First-principles data

Q: What does r2SCAN give for tantalum nitride (TaN) [#187] (structure type WC, equal biaxial tensile strain parallel to (11-20), stress-free along the normal)?
A: The in-plane normal stress along [0001] at maximum stress (tension positive) is 63.5 GPa, the tension-positive in-plane direct stress at right angles to [0001] at the highest stress reached is 43.7 GPa, the shortest Ta–N bond length at peak stress among bonds present in the unstrained crystal is 2.28 Å and the length of the longest original Ta–N bond at the stress maximum is 2.63 Å.

Q: What does r2SCAN give for iridium (Ir) [#225] (uniaxial strain εzz, z ⊥ (111), εxx = εyy = εxy = 0) (remark: past the first instability in r2SCAN)?
A: The in-plane normal stress along [1-10] at maximum stress (tension positive) is 19.7 GPa, the tension-positive in-plane direct stress at right angles to [1-10] at the highest stress reached is 19.7 GPa, the shortest interatomic distance d(Ir–Ir) at the highest stress for pairs that were neighbours before straining is 2.72 Å and the length of the longest original Ir–Ir bond at the stress maximum is 3.05 Å.